Simulation summary

With MS1, we obtain for ZrTi2Si6 [C222] a density of states within about 0.2 eV of the Fermi energy of 0.404 states/eV per atom.